First-principles data

When a Ni-for-Y substitution in cubic Y2O3 (S = 1/2 center of charge -2 and roughly C1 symmetry, on the Y site coordinated by 6 O at 2.28 Å on average) is calculated with PBEsol on HSE06 geometries, the spin population summed over all Ni atoms is 0.91 electrons, the spin population summed over all O atoms is 0.10 electrons and the spin population summed over all Y atoms is -0.02 electrons.